First-principles data

monoclinic Tl2VO2F3 in Cm, monoclinic
functional: r²SCAN
static dielectric constant κ: 15.9

MgAl2Se4 in R-3m
functional: r2SCAN+rVV10
static dielectric constant κ: 8.2

Rb4CaSb2 in R-3m
functional: r2SCAN+rVV10
static dielectric constant κ: 10.7

PbZrS3 in Pnma
functional: GGA-PBEsol
static dielectric constant κ: 30.4

monoclinic LiSCN in C2/m, monoclinic
functional: r2SCAN+rVV10
static dielectric constant κ: 7.1

beta-PbO in Pbcm, orthorhombic
functional: r2SCAN+rVV10
static dielectric constant κ: 75.2
expt.: static permittivity 25.9 (β-PbO massicot, orthorhombic)

monoclinic RbGeICl2 in Cm, monoclinic
functional: r2SCAN+rVV10
static dielectric constant κ: 16.2

spinel ZnCr2Se4
functional: PBE+U
static dielectric constant κ: 13.8

CaNbVO6 in P1
functional: GGA-PBEsol
static dielectric constant κ: 19.8

monoclinic Rb3GeS3 in C2/m, monoclinic
functional: r2SCAN+rVV10
static dielectric constant κ: 7.2

Na3(SeO4)F in P-43m
functional: r²SCAN
static dielectric constant κ: 6.7

orthorhombic CsNaLi3Cl5 in Pmc2_1, orthorhombic
functional: r²SCAN
static dielectric constant κ: 5.8